HSE06 predicts that AlGaHgO4 (Imma, No. 74) has a calculated min. direct gap of 2.50 eV.